DFT results

When Pb2Sn2SeTe3 (R3m, #160) is calculated with LDA, the calculated largest energy gap near the Fermi level is 0.223 eV and the calculated occupied-unoccupied gap is 0.223 eV.
We ran HSE06 on neutral antisite Se on the Sn sublattice (SeSn) (site 2 of 3) in Sn3Ge5Se3Te5 (Pm, #6) (pure-element reservoirs, 32-atom supercell) (remark: doubtful: it includes the strain energy of another functional's geometry) and found that its defect formation enthalpy ΔH_f is 1.18 eV.
We ran MACE-MPA-0 (machine-learned potential) on InGaB2As3Sb (P1) and found that its polycrystalline longitudinal sound velocity is 4.132 km s⁻¹, its aggregate shear-wave velocity V_S is 2.075 km s⁻¹ and its Debye temperature from elastic constants is 252.8 K.
When a Na-on-In substitution (NaIn) in CuAu-type copper indium disulfide (1 of 8 replaced) is calculated with r2SCAN+SOC, the calculated largest energy gap near the Fermi level is 0.629 eV and the calculated occupied-unoccupied gap is 0.000 eV. Experimentally, undoped CuInS2 (tetragonal, I-42d) has a band gap of 1.5 eV (direct).
When a (11-20)-oriented ScAgTe2 surface (R3m, #160) (4.2 Å thick) is calculated with PBEsol, the electron affinity χ is 4.02 eV.
We ran HSE06 on a (10-11)-oriented film of aluminium (roughly 11 Å in thickness, outermost Al sites occupied by Co) and found that its calculated electronic band gap is 0.00 eV.
When a vanadium-on-Ta substitution in TaFeAs (Pnma, #62) (1 of 8 replaced) is calculated with PBEsol+DMFT, the maximum long-time d-shell magnetic moment in the paramagnetic phase is 0.650 μ_B and the largest instantaneous d-shell moment m_inst is 2.020 μ_B.
When a sheet of Mo2S2SeTe (Pm) (4 layers) is calculated with r2SCAN+D3(BJ) (remark: doubtful), the workfunction is 3.81 eV.
We ran HSE06 on CaRuGa2 (R-3m) and found that its density of states within about 0.4 eV of the Fermi energy is 0.393 states/eV per atom.
When a C-on-Se substitution (CSe) in B4 magnesium selenide (1 of 24 replaced) is calculated with N12-SX (remark: doubtful: differences from other cells or methods may come from unequal k-meshes, smearings or other settings), the maximum site-projected spin moment is 0.746 μ_B.
We ran PBEsol on a Bi-on-Pt substitution (BiPt) in L12 Fe3Pt (Pm-3m, #221) (1 of 8 replaced) and found that its unit cell dimension a is 3.689 angstrom, its ⟨d_NN⟩ (dopant site, 12-fold coordination) is 2.675 angstrom and its change in average atomic volume is 1.319 %.
When Ge substituting for Sb in Ga2SbS4 (I4/m) (1 in 4) is calculated with LAK (remark: doubtful: it includes the strain energy of another functional's geometry), the substitution energy is 0.06 eV.